First-principles data

AgNiLaGe2 in I-4m2 was studied in r²SCAN, where its imaginary part of the interband dielectric function at 3 eV equals 10 and its imaginary part of the interband dielectric function at 5 eV equals 9.3. Within r²SCAN, ZrCrAs2 in P-3m1 is found to have a Zr 4d orbital occupancy per atom of 3.0, an occupied Zr 4d band center relative to the Fermi level of -2.64 eV, a Cr 3d orbital occupancy per atom of 4.9, an occupied Cr 3d band center relative to the Fermi level of -2.32 eV, an As 4s orbital occupancy per atom of 1.6 and an occupied As 4s band center relative to the Fermi level of -11.26 eV. NH6B11O18 in C2/c was studied in r²SCAN+rVV10, where its in-plane electron mass equals 0.62 m_e, its electron DOS effective mass equals 0.62 m_e, its effective density of states in the conduction band at room temperature equals 1.2e+19 per cm³, its CB1–CB2 separation equals 0.70 eV, its hole effective mass equals 9.1 m_e and its in-plane hole effective mass equals 26 m_e. Within r²SCAN, Ta4ZnGe in P4/mcc is found to have a 5d-projected local density of states at the Fermi level per eV per tantalum atom of 0.67, a 3d-projected local density of states at the Fermi level per eV per zinc atom of 0.025, a 4s-projected local density of states at the Fermi level per eV per germanium atom of 0.010 and a 4p-projected local density of states at the Fermi level per eV per germanium atom of 0.080.